Calculated properties

Calculations on the reaction MoCl5 → MoCl4* + Cl* at a full inhibitor layer of hexanethiol (bound by HexSH + OH* → C6H13S* + H2O; 4.5 per nm²), less one molecule per cell, on amorphous Al2O3 film surface with an areal OH density of 7.2/nm² (1.11 nm² surface unit cell, gas-phase pressure of 10 Pa) with transition-state theory on HSE06-D3(BJ)//r2SCAN+rVV10 (remark: not checked against measurements; in the adsorbed product the ligand only bridges to the surface; its electronic state is in doubt; one patch of a glass that a learned potential made; the product can fall back, so it assumes a further step that takes 1 s; the slab has a lower form; the top may be a constrained point on the way into the layer; with estimated vibrations) yield a log10(r_net / s⁻¹) per site at 250 °C, competing reactions neglected of -10.7, a log10(r_net / s⁻¹) per site at 400 °C, competing reactions neglected of -11.4 and a log10(r_net / s⁻¹) per site at 550 °C, competing reactions neglected of -11.8.
Calculations on the reaction Ru(tmm)(CO)3 → C7H5O3Ru* + H* (by C-H scission; Ru(tmm)(CO)3 = tricarbonyl(trimethylenemethane)ruthenium) at a full inhibitor layer of butylamine (bound by BuNH2 → C4H10N* + ½ H2; 2.5 per nm²) on clean (0001) facet of Ru (1.57 nm² surface unit cell, gas-phase pressure of 10 Pa) with transition-state theory on r2SCAN+rVV10 (remark: not checked against measurements; assumes that the H is carried off; the inhibitors move aside, over an unknown barrier; with estimated vibrations) yield a log10(r_net / s⁻¹) per site at 150 °C, competing reactions neglected of 3.0, a log10(r_net / s⁻¹) per site at 250 °C, competing reactions neglected of 2.2 and a log10(r_net / s⁻¹) per site at 350 °C, competing reactions neglected of 1.7.